Computed values

Q: What does GGA-PBEsol give for titanium dihydride in P42/mnm (remark: doubtful: it relaxed to a cell whose proportions differ from the given one's by over 8%)?
A: The c-axis resistivity–mean free path product is 28.71 10⁻¹⁶ Ω m² and the energy difference ΔE with respect to the fluorite structure is 240.7 meV atom⁻¹.

Task: estimate the r²SCAN result for CsCl-type IrAl.
Answer: cell volume per atom 13 Å^3/atom

Q: What does PET-OMAD-S (machine-learned potential) give for ordered In0.5Al0.5N in R3m?
A: The average lattice thermal conductivity at 300 K is 52.48 W/m-K, the κ_L perpendicular to c at 300 K is 67.70 W/m-K and the average lattice thermal conductivity of the isotopically pure crystal at 300 K is 52.76 W/m-K.

Q: What does r²SCAN give for Mo2NbCN2 in I4mm?
A: The crystal density is 8.326 g/cm^3, the avg. NN distance r_NN is 2.087 Å, the unit-cell edge length a is 3.025 Å, the cell length c is 14.16 Å and the average Mo-site bond length (6 nearest neighbors) is 2.274 Å.